DFT results

At the HSE06 level, Co replacing Ga in wurtzite gallium mononitride (No. 186) (charge -1, spin 3/2, about C3v symmetry, nucleus: Ga with 4 N at 1.94 to 1.95 Å, 5.17 Å from the atom with the most spin) (remark: the isotropic part lacks core polarization) shows a gallium-69 hyperfine parameter along the principal axis of weakest coupling of 0.34 MHz, a ⁶⁹Ga A-tensor eigenvalue of intermediate magnitude of 0.34 MHz and a gallium-69 hyperfine parameter along the principal axis of strongest coupling of 0.94 MHz.